Calculated properties

Q: What does ωB97M-V//ωB97X-D3(BJ) give for gaseous SbH2Me (name: dihydrido(methyl)antimony)?
A: The proportion of Sb 5p character in the vertically ionised molecular orbital is 64 %, the proportion of Sb 5s character in the vertically ionised molecular orbital is 16 %, the proportion of H 1s character in the vertically ionised molecular orbital is 10 %, the proportion of C 2p character in the vertically ionised molecular orbital is 9 % and the root-mean-square radius of the orbital emptied on vertical ionisation is 1.7 Å.

Q: What does RPBE//rev-vdW-DF2 give for L12 Al<sub>3</sub>Sc (#221)?
A: The formation enthalpy at 298 K including harmonic vibrational contributions is -0.437 eV atom⁻¹.

Q: What does r2SCAN + Kubo-Greenwood on PBEsol geometries give for anti-site disordering in Al<sub>3</sub>Ir (#194) (long-range order parameter 0.75, where 1 is ordered and 0 random, atoms at rest, averaged over directions) (remark: not checked against measurements; the perfect host distorts too; the lattice partly rebuilt itself on relaxing)?
A: The residual (zero-temperature) resistivity is 226 μΩ·cm.

Task: estimate the HSE06 ΔSCF on r2SCAN+rVV10 geometries result for a surface O atom (bonded to 3 Al, and to Mg of the adsorbate; 2.6 Å below the adsorbate-free surface's top heavy atom; one of 2 alike) beside intact adsorbed MgCp2 on amorphous Al2O3 with 7.2 OH per nm² (coverage 0.90 per nm²) (remark: its lab check passed, but had no case like this; one small patch, and a learned potential made the glass; the surface is metastable, as it has a lower form; partly dissociated, with a bond stretched by over 18%; a bond of the surface opens).
Answer: O 1s binding energy (referenced to the vacuum level of the adsorbate-free surface, calibrated to one measured line) 535.81 eV and ΔE<sub>B</sub>(O 1s) relative to the substrate line -0.19 eV

Q: What does r2SCAN give for a B dopant on a Si site adjacent to interstitial C in 4H-SiC (4H polytype, charge -1, on the Si site with 4 C at 1.88 to 1.89 Å, atom: C with 1 B at 1.57 Å and 3 Si at 1.83 to 1.93 Å, 1.6 Å from the defect)?
A: The QTAIM atomic charge of C in the ground state is -2.68 e and the defect-induced change in the Bader charge on carbon is 0.05 e.

Q: What does scalar-relativistic PBE0 give for the isolated neutral Si–Ar diatomic system (lowest electronic state found, head-on collision, by centre-of-mass energy) (remark: not checked against measurements)?
A: The closest-approach distance at 1000 eV is 0.4271 Å and the closest-approach distance at 3000 eV is 0.2619 Å.

Task: estimate the scalar-relativistic r2SCAN result for an isolated pair of neutral Cd and Xe atoms (lowest electronic state found, head-on collision, by centre-of-mass energy) (remark: not checked against measurements).
Answer: closest-approach distance at 1 eV 2.688 Å, closest-approach distance at 3 eV 2.306 Å, closest-approach distance at 10 eV 1.911 Å, closest-approach distance at 30 eV 1.582 Å, closest-approach distance at 100 eV 1.258 Å and closest-approach distance at 300 eV 1.000 Å

Q: What does r2SCAN give for wurtzite Ga0.75Sc0.25N with In on 4.17% of the cation sites (stress-free, one quasi-random Ga34Sc12In2N48 cell) (remark: not checked against measurements)?
A: The cell length a is 3.287 Å and the lattice constant c is 5.231 Å.

Task: estimate the r2SCAN+rVV10 result for a surface O atom (bonded to Si, and to Ga of the adsorbate; 0.3 Å below the adsorbate-free surface's top heavy atom) beside the adsorbed product of the step O-GaMe2* + H2O → O-GaMe(OH)* + CH4 (earlier: GaMe3 binds at O-H and loses Me as CH4) on OH-terminated α-cristobalite SiO<sub>2</sub>(101) bearing 4.9 single Si–OH groups per square nanometer (coverage 0.61 per nm²) (remark: the product may have lower forms).
Answer: d_O-Si 1.59 Å and interatomic distance of the O-Ga bond (substrate to adsorbate) 1.81 Å

Q: What does rev-vdW-DF2 give for the band of the O-C stretch of C bonded to Mo and O (the lower in wavenumber of 2 such; one mode per cell) at the reacting site after the step Mo(CO)6 → Mo(CO)5* + CO on OH-covered monoclinic HfO<sub>2</sub>(-111) (2.3 terminal OH nm⁻², 2.3 bridging OH nm⁻²) (1.3 nm² cell) (remark: the product may have lower forms)?
A: The average bond length for the stretching mode is 1.174 Å.

Q: What does ωB97X-D3(BJ) give for gaseous SbO⁺ (singlet, cation of: antimony monoxide)?
A: The stockholder (Hirshfeld) charge on Sb is 1.22 e and the stockholder (Hirshfeld) charge on O is -0.22 e.

Task: estimate the rev-vdW-DF2 with spin-orbit coupling result for an antiparallel bilayer of InSe in AbbA CbbC stacking (sites lettered from the bottom, anions in capitals) (remark: not checked against measurements).
Answer: valence band edge vs. the vacuum level above the top surface (at 0.19 of the way along Γ→K) -5.790 eV, layer 1 contribution to the VBM (layers counted from the bottom) 50 %, layer 2 contribution to the VBM (layers counted from the bottom) 50 %, Γ-point CB edge position vs. top vacuum level -4.888 eV, share of the CBM partial charge density in layer 1 from the bottom 50 % and share of the CBM partial charge density in layer 2 from the bottom 50 %